Computed values

At the r2SCAN with HSE06's shift level, amorphous Ga19As10S71 (remark: a learned potential made the glass) shows an optical constant n at 1550 nm of 2.283.
According to r2SCAN meta-GGA, amorphous Hf57La23Sr11Si9 oxide (remark: a learned potential made the glass) has a static relative permittivity of 18.3.
At the HSE06 hybrid DFT level, melt-quenched amorphous 78.8SiO2·21.2Ta2O5 (remark: a learned potential made the glass) shows a computed E_g including tail states of 5.30 eV.
According to r2SCAN+D3, amorphous As18Se82 (remark: a learned potential made the glass) has a ΔE_form of 0.0422 eV per atom.
At the r2SCAN with HSE06's shift level, melt-quenched amorphous Ge18Te71S11 (remark: a learned potential made the glass) shows an optical constant n at 1550 nm of 4.194.
At the r2SCAN with HSE06's shift level, melt-quenched amorphous Si36As28Se36 (remark: a learned potential made the glass; this method failed a lab check: Tauc gap, between like materials) shows a computed Tauc-plot optical bandgap of 1.84 eV.
At the r2SCAN with HSE06's shift level, melt-quenched amorphous (In2O3)0.57(Ga2O3)0.43 (remark: a learned potential made the glass) shows an optical constant n at 633 nm of 2.025.
At the r2SCAN+rVV10 level, amorphous Ge27Te40S33 (remark: a learned potential made the glass) shows a gravimetric density of 4.311 g/cm^3, an E-modulus of 18.6 GPa, a mean coordination number ⟨r⟩ of 2.57, an average bond length of 2.457 Å and a per-atom formation energy of -0.105 eV per atom.
At the r2SCAN with HSE06's shift level, melt-quenched amorphous Sn14Ge43Se43 (remark: a learned potential made the glass) shows an optical constant n at 1550 nm of 4.178.
At the HSE06 hybrid DFT level, amorphous Ge31Te56.6Se12.4 (remark: a learned potential made the glass) shows a computed E_g (without band tails) of 1.40 eV.
At the r2SCAN meta-GGA level, melt-quenched amorphous 25.2Ta2O5·47.3HfO2·22.9La2O3·4.6Al2O3 (remark: a learned potential made the glass) shows a static relative permittivity of 19.6.
According to r2SCAN+rVV10, amorphous Sn63Al27In10 oxide (remark: a learned potential made the glass) has a gravimetric density of 5.917 g/cm^3, an E-modulus of 132 GPa, a ⟨CN_cation⟩ of 5.58, an average bond length of 2.022 Å and a per-atom formation energy of -2.09 eV per atom.
According to r2SCAN meta-GGA, melt-quenched amorphous Si0.81B0.19O1.013N0.595 (remark: a learned potential made the glass) has a static relative permittivity of 5.10.
According to r2SCAN with HSE06's shift, amorphous Ge37Te63 (remark: a learned potential made the glass; this method failed a lab check: Tauc gap, between like materials) has a computed Tauc-plot optical bandgap of 0.468 eV.
At the r2SCAN with HSE06's shift level, melt-quenched amorphous 48.8La2O3·37.4HfO2·13.8Sc2O3 (remark: a learned potential made the glass) shows a computed Tauc-plot optical bandgap of 5.23 eV and an optical constant n at 633 nm of 2.083.
According to r2SCAN+rVV10, amorphous Sn41Si24In18Ga17 oxide (remark: a learned potential made the glass) has a gravimetric density of 5.407 g/cm^3, an E-modulus of 104 GPa, a ⟨CN_cation⟩ of 5.11, an average bond length of 1.966 Å and a per-atom formation energy of -2.07 eV per atom.
At the r2SCAN with HSE06's shift level, melt-quenched amorphous Sb49Se10S41 (remark: a learned potential made the glass) shows an optical constant n at 1550 nm of 3.449.
According to r2SCAN+rVV10, melt-quenched amorphous Si0.72B0.28O1.009N0.567 (remark: a learned potential made the glass) has a gravimetric density of 2.432 g/cm^3, an E-modulus of 111 GPa, a ⟨CN_cation⟩ of 3.70, an average bond length of 1.616 Å and a per-atom formation energy of -2.10 eV per atom.
At the r2SCAN with HSE06's shift level, melt-quenched amorphous 37In2O3·42.5SnO2·20.5ZrO2 (remark: a learned potential made the glass) shows an optical constant n at 633 nm of 2.100.
At the r2SCAN+rVV10 level, melt-quenched amorphous 72.6SiO2·23.6La2O3·3.8B2O3 (remark: a learned potential made the glass) shows a gravimetric density of 4.057 g/cm^3, an E-modulus of 71.0 GPa, a ⟨CN_cation⟩ of 5.15, an average bond length of 2.081 Å and a per-atom formation energy of -3.27 eV per atom.
At the r2SCAN with HSE06's shift level, melt-quenched amorphous In8Ge13Te20Se59 (remark: a learned potential made the glass) shows an optical constant n at 1550 nm of 3.071.
At the r2SCAN with HSE06's shift level, melt-quenched amorphous Sn12Ge30Sb19Te39 (remark: a learned potential made the glass; this method failed a lab check: Tauc gap, between like materials) shows a computed Tauc-plot optical bandgap of 0.304 eV.
At the r2SCAN meta-GGA level, melt-quenched amorphous 70.7SiO2·22La2O3·7.3ZnO (remark: a learned potential made the glass) shows a static relative permittivity of 11.4.
At the a learned potential level, melt-quenched amorphous Sb24Te19.8Se56.2 shows a specific mass of 5.227 g/cm^3 and an atomic density of 31.85 atoms/nm³.
According to r2SCAN meta-GGA, melt-quenched amorphous Ge11As30Te59 (remark: a learned potential made the glass) has a static relative permittivity of 21.6.
At the r2SCAN meta-GGA level, melt-quenched amorphous Ge10Sb20Te48Se22 (remark: a learned potential made the glass) shows a static relative permittivity of 29.0.
At the r2SCAN meta-GGA level, amorphous Si63Mg37 oxide (remark: a learned potential made the glass) shows a static relative permittivity of 5.92.
At the r2SCAN with HSE06's shift level, amorphous Zr57Al32Nb11 oxide (remark: a learned potential made the glass) shows a computed Tauc-plot optical bandgap of 4.67 eV and an optical constant n at 633 nm of 2.081.
At the r2SCAN with HSE06's shift level, melt-quenched amorphous 19Nb2O5·8.3PbO·72.6TeO2 (remark: a learned potential made the glass) shows a computed Tauc-plot optical bandgap of 3.50 eV and an optical constant n at 633 nm of 2.202.
At the r2SCAN with HSE06's shift level, melt-quenched amorphous (SnO2)0.734(In2O3)0.152(Ga2O3)0.114 (remark: a learned potential made the glass) shows an optical constant n at 633 nm of 2.057.
According to r2SCAN+rVV10, melt-quenched amorphous 35La2O3·44.3ZrO2·7.9Y2O3·12.9SiO2 (remark: a learned potential made the glass) has a gravimetric density of 5.614 g/cm^3, an E-modulus of 97.0 GPa, a ⟨CN_cation⟩ of 6.39, an average bond length of 2.308 Å and a per-atom formation energy of -3.68 eV per atom.
At the r2SCAN+rVV10 level, melt-quenched amorphous 37.7SnO2·18.2In2O3·32.5ZrO2·11.7Ga2O3 (remark: a learned potential made the glass) shows a gravimetric density of 6.153 g/cm^3, an E-modulus of 122 GPa, a ⟨CN_cation⟩ of 5.78, an average bond length of 2.084 Å and a per-atom formation energy of -2.31 eV per atom.